When cubic KBr(100)/tetragonal Ca4As2O(001) is calculated with r2SCAN+rVV10, the work of separation is 0.710 J/m², the shortest distance across is 2.98 Å and the interface dipole is -0.673 eV.
We ran r2SCAN+rVV10 on hexagonal WN(10-10)/cubic CaTe(100) (remark: this method failed a lab check: work of separation) and found that its work of separation is 0.567 J/m².
We ran r2SCAN+rVV10 on the interface between Ru(0001) and Y2SiO5(−111) and found that its spacing is 2.12 Å.
When the hafnium titanium iron antimonide HfTi3Fe4Sb4 in I-42m is calculated with r2SCAN, the bulk modulus is 107 GPa.
When tetragonal ZnIn2Se4(100)/cubic GaAs(110) is calculated with r2SCAN+rVV10, the work of separation is 0.523 J/m², the shortest distance across is 2.36 Å and the interface dipole is 0.929 eV.
We ran r2SCAN+rVV10 with HSE06 band edges on Pm-3m FeCo(110) on Amm2 BaTiO3(010) (remark: this method failed a lab check: a barrier's change between two metals on one substrate) and found that its electron barrier is 0.125 eV and its hole barrier is 3.39 eV.
When cubic BaF2(110) on cubic Y2O3(110) is calculated with r2SCAN+rVV10 with HSE06 band edges, the valence offset (film less substrate) is -2.89 eV and the conduction offset (film less substrate) is 0.265 eV.
We ran r2SCAN+rVV10 with HSE06 band edges on Fm-3m BaF2(110) on P63/m Ba4Ta2O9(0001) and found that its valence offset (film less substrate) is -3.01 eV and its conduction offset (film less substrate) is 0.228 eV.